Simulation summary

compound & space group & case & method & remark & result \\
\hline
Ti3SiC2 & No. 194 & interstitial Sn (Sn_{i}) diffusion & DFT-r2SCAN & not checked against measurements & migration barrier within the (001) plane 1.38 eV; transition-state solution energy of Sn, highest saddle, vs. elemental bulk Sn 2.88 eV \\
diffusion of the pair of substitutional Ru and a vacancy on Al sites along the Σ5 (310)[001] symmetric tilt grain boundary in L12 Al3Sc & - & - & RPBE & not checked against measurements & Em along [001] 2.22 eV; Em along [1-30] 3.34 eV; lowest-direction migration energy relative to bulk 0.39 eV; migration barrier in the easiest direction minus the bulk's, plus the segregation energy -1.92 eV \\
IrAl & No. 221 & vacancy-mediated migration of Cu, on Ir's site, paired with a vacancy of Ir & DFT-r2SCAN & not checked against measurements; the ideal crystal is unstable in this method; an upper bound; activation energies built on it missed their lab check & barrier to long-range 3D migration 4.67 eV; peak energy of the highest impurity–vacancy exchange step, measured from the most strongly bound impurity–vacancy pair 1.77 eV \\
Ti2CN & I41/amd & Pt migration by the vacancy mechanism, an ordered alloy, on Ti's site, paired with a vacancy of Ti & PBEsol on r²SCAN geometries & not checked against measurements; activation energies built on it missed their lab check & barrier to long-range 3D migration 3.92 eV; peak energy of the highest impurity–vacancy exchange step, measured from the most strongly bound impurity–vacancy pair 1.94 eV \\
TiSi & No. 62 & vacancy-mediated migration of Pt, on Ti's site, paired with a vacancy of Ti, axes b < c < a & RPBE on r²SCAN geometries & not checked against measurements; activation energies built on it missed their lab check & Em along [010] 3.07 eV; upper bound on the barrier to 3D long-range migration, Em 3.48 eV; peak energy of the highest impurity–vacancy exchange step, measured from the most strongly bound impurity–vacancy pair 1.13 eV \\
W & Pm-3n & Mn migration by the vacancy mechanism, on W's site, paired with a vacancy of W & RPBE on r²SCAN geometries & not checked against measurements & barrier to long-range 3D migration 2.73 eV; peak energy of the highest impurity–vacancy exchange step, measured from the most strongly bound impurity–vacancy pair 2.27 eV; impurity–vacancy binding energy (positive if attractive) 0.02 eV \\
NbC & Fm-3m & Rh migration by the vacancy mechanism, on C's site, paired with a vacancy of C & DFT-r2SCAN & not checked against measurements; activation energies built on it missed their lab check & barrier to long-range 3D migration 2.78 eV; peak energy of the highest impurity–vacancy exchange step, measured from the most strongly bound impurity–vacancy pair 1.79 eV \\
Ti2N & No. 136 & vacancy-mediated migration of vanadium, on Ti's site, paired with a vacancy of Ti & PBEsol on r²SCAN geometries & not checked against measurements; activation energies built on it missed their lab check & barrier to long-range 3D migration 2.90 eV; peak energy of the highest impurity–vacancy exchange step, measured from the most strongly bound impurity–vacancy pair 2.90 eV \\
TiC & No. 225 & vacancy-mediated migration of Ir, on Ti's site, paired with a vacancy of Ti & PBEsol on r²SCAN geometries & not checked against measurements; activation energies built on it missed their lab check & barrier to long-range 3D migration 7.09 eV; peak energy of the highest impurity–vacancy exchange step, measured from the most strongly bound impurity–vacancy pair 7.09 eV \\
Ta2C & No. 164 & vacancy-mediated migration of Ga, on Ta's site, paired with a vacancy of Ta & DFT-r2SCAN & not checked against measurements; activation energies built on it missed their lab check & migration barrier within the (001) plane 3.61 eV; upper bound on the barrier to 3D long-range migration, Em 5.47 eV; peak energy of the highest impurity–vacancy exchange step, measured from the most strongly bound impurity–vacancy pair 3.61 eV \\
MoC & P-6m2 & La migration by the vacancy mechanism, on Mo's site, paired with a vacancy of Mo & optB86b-vdW on r²SCAN geometries & not checked against measurements; activation energies built on it missed their lab check & barrier to long-range 3D migration 4.46 eV; peak energy of the highest impurity–vacancy exchange step, measured from the most strongly bound impurity–vacancy pair 0.62 eV \\
RuSi & No. 221 & vacancy-mediated migration of Rh, on Ru's site, paired with a vacancy of Ru & RPBE on r²SCAN geometries & not checked against measurements; an upper bound; sensitive to the numerical settings; activation energies built on it missed their lab check & barrier to long-range 3D migration 3.67 eV; peak energy of the highest impurity–vacancy exchange step, measured from the most strongly bound impurity–vacancy pair 2.86 eV \\